DFT results

Task: estimate the r2SCAN meta-GGA result for an O atom (bonded to 1 In, 1 Ga and 1 Zn; 3.48 Å from the defect) at an O vacancy holding one H (charge -1; as H on metal; the missing O was bonded to 2 In and 1 Ga; nearest metals Zn at 1.7 Å, In at 2.0 Å, In at 2.5 Å, Zn at 3.0 Å and Ga at 3.5 Å) in InGaZnO4 quenched into the amorphous state at 270 K ps⁻¹ (remark: not checked against measurements; a learned potential made the glass; it may ionize in a larger cell; metals trap two of the electrons, and in HSE06 such forms are almost never as stable as charge +1; without the cell's charged background, about 0.2 eV higher per unit of positive charge; with the core hole its sign may differ).
Answer: initial-state O 1s binding-energy shift (relative to its element's mean in the defect-free film) 0.11 eV and initial-state O 1s binding-energy shift (relative to the same atom without the defect) 0.08 eV

Task: estimate the r2SCAN meta-GGA result for an O atom (bonded to 4 In; 3.28 Å from the defect) at an O vacancy holding two H (charge 0; as two H on metals; the missing O was bonded to 4 In; nearest metals In at 2.1 Å, In at 2.4 Å, In at 2.7 Å, In at 2.8 Å and In at 3.5 Å) in amorphous In2O3 (remark: not checked against measurements; a learned potential made the glass; includes a lasting rearrangement of the glass; with the core hole its sign may differ).
Answer: initial-state O 1s binding-energy shift (relative to its element's mean in the defect-free film) 0.29 eV and initial-state O 1s binding-energy shift (relative to the same atom without the defect) 0.19 eV